First-principles data

Task: estimate the ωB97M-V//ωB97X-D3(BJ) result for gaseous Ni(NH3)⁺ (cation of: amminenickel).
Answer: spin multiplicity of the lowest electronic state 2

Task: estimate the ωB97M-V//ωB97X-D3(BJ) result for gaseous HfCp(NH2) (name: amido(cyclopentadienyl)hafnium) (remark: spin-contaminated).
Answer: spin multiplicity of the lowest electronic state 1

Q: What does ωB97M-V//ωB97X-D3(BJ) give for gaseous Ti(O)H⁻ (anion of: hydridooxotitanium)?
A: The spin multiplicity of the lowest electronic state is 3.

Task: estimate the ωB97M-V//PBE0-D3(BJ) result for gaseous Ir(acac)(chd) (acac: acetylacetonato, chd: 1,3-cyclohexadiene).
Answer: ground-state spin multiplicity, M = 2S + 1 1

Q: What does ωB97M-V//ωB97X-D3(BJ) give for gaseous MnF4 (name: manganese tetrafluoride)?
A: The spin multiplicity of the lowest electronic state is 4.

Task: estimate the ωB97M-V//ωB97X-D3(BJ) result for gaseous ReBr2⁻ (anion of: rhenium dibromide).
Answer: spin multiplicity of the lowest electronic state 5

Task: estimate the ωB97M-V//ωB97X-D3(BJ) result for gaseous NHMe⁺ (rearranged, cation of: methylaminyl radical).
Answer: spin multiplicity of the lowest electronic state 1

Task: estimate the ωB97M-V//ωB97X-D3(BJ) result for gaseous MnCp(NH2)⁺ (cation of: amido(cyclopentadienyl)manganese).
Answer: spin multiplicity of the lowest electronic state 5